First-principles data

Calculations on NbCu (R-3m) with rSCAN (remark: doubtful: it includes the strain energy of another functional's geometry) yield a formation enthalpy of 0.27 eV per atom. Calculations on Ga4ZnCdO8 (F-43m, cubic) with vdW-DF-cx yield a formation enthalpy of -1.87 eV per atom. Calculations on PbCaZr2O6 (I-42m) with MS2 yield a formation enthalpy of -3.03 eV per atom. With GGA-PBE, we obtain for AlCdSrSi2 (P3m1, trigonal) a formation enthalpy of -0.13 eV per atom. Calculations on Ga3AlP3N (R3m, rhombohedral) with GGA-PBEsol yield a formation enthalpy of -0.39 eV per atom. Calculations on TiRuSnLaO6 (F-43m, cubic) with AM05 (remark: doubtful: it includes the strain energy of another functional's geometry) yield a formation enthalpy of -2.32 eV per atom. With GGA-PBEsol, we obtain for InGa5As6 (R3) a formation enthalpy of -0.28 eV per atom. With revPBE, we obtain for Sc2Ru3Cu3C2 (P-4m2) (remark: doubtful: it includes the strain energy of another functional's geometry) a formation enthalpy of -0.07 eV per atom. With MACE-MPA-0 (machine-learned potential), we obtain for CdHf (P4/nmm, tetragonal) a formation enthalpy of -0.10 eV per atom. With GGA-PBEsol, we obtain for NiCo2Fe3 (P4/mmm, tetragonal) a formation enthalpy of 0.01 eV per atom. Calculations on SbAlP2 (Cm, monoclinic) with PET-MAD-S 1.6 (machine-learned potential) yield a formation enthalpy of -0.17 eV per atom. Calculations on Zn2SiGeN4 (Pc, monoclinic) with DFT-LDA yield a formation enthalpy of -0.86 eV per atom. Calculations on VWO4 (Pc, monoclinic) with WC (remark: doubtful: it includes the strain energy of another functional's geometry) yield a formation enthalpy of -2.29 eV per atom. With MACE-MPA-0 (machine-learned potential), we obtain for PbZn4Se5 (Imm2) a formation enthalpy of -0.62 eV per atom. Calculations on CdHgSeTe (Amm2, orthorhombic) with GGA-PBE yield a formation enthalpy of -0.28 eV per atom. With PET-OMat-S (machine-learned potential), we obtain for Al8GaInAs10 (Cm, monoclinic) a formation enthalpy of -0.43 eV per atom. With MS2, we obtain for Pt2GeSi (P21/m, monoclinic) (remark: doubtful: it includes the strain energy of another functional's geometry) a formation enthalpy of -0.53 eV per atom. Calculations on NiPtFeMn (Pmmm, orthorhombic) with GGA-PBE yield a formation enthalpy of -0.15 eV per atom. With r2SCAN meta-GGA, we obtain for Sn2Zn2GeO8 (C2/m, monoclinic) a formation enthalpy of -1.74 eV per atom. Calculations on Tc2N3F3 (C2, monoclinic) with GGA-PBEsol (remark: doubtful) yield a formation enthalpy of -0.88 eV per atom. With GGA-PBEsol, we obtain for Hg2Zn2SeTe3 (Pm, monoclinic) a formation enthalpy of -0.29 eV per atom. With GGA-PBE, we obtain for CuCo (P-6m2, hexagonal) a formation enthalpy of 0.15 eV per atom. Calculations on TaScC2 (R-3m, rhombohedral) with LAK (remark: doubtful: it includes the strain energy of another functional's geometry) yield a formation enthalpy of -0.79 eV per atom. Calculations on MoWS2Se2 (P3m1, trigonal) with SCAN (remark: doubtful: it includes the strain energy of another functional's geometry) yield a formation enthalpy of -0.74 eV per atom. Calculations on Ti2YKO6 (Amm2, orthorhombic) with SevenNet-l3i5 (machine-learned potential) yield a formation enthalpy of -2.99 eV per atom. With GGA-PBEsol, we obtain for Ir2GeSi (P21/m, monoclinic) a formation enthalpy of -0.53 eV per atom. As measured, CoSi (P213) has a formation enthalpy of -100 kJ/mol (298 K). With GGA-PBE, we obtain for CoSi (Pnma, orthorhombic) (remark: doubtful: it includes the strain energy of another functional's geometry) a formation enthalpy of -0.48 eV per atom. With SevenNet-0 (machine-learned potential), we obtain for MgGeO2 (Pnma, orthorhombic) (remark: doubtful: it includes the strain energy of another functional's geometry) a formation enthalpy of -1.89 eV per atom. With GGA-PBEsol, we obtain for Al8Ni2PtRu (C2, monoclinic) (remark: doubtful: it includes the strain energy of another functional's geometry) a formation enthalpy of -0.50 eV per atom. In the lab, NbNaO3 (Pbcm) shows a formation enthalpy of -1315.9 kJ/mol, or -2.7277 eV/atom (298 K). Calculations on tetragonal NbNaO3 (P4/mbm, tetragonal) with r2SCAN meta-GGA yield a formation enthalpy of -2.78 eV per atom. With SevenNet-0 (machine-learned potential), we obtain for LiNa5F6 (P-3m1, trigonal) a formation enthalpy of -2.72 eV per atom. With MACE-MPA-0 (machine-learned potential), we obtain for Al2CuRu (Cmme, orthorhombic) a formation enthalpy of -0.52 eV per atom.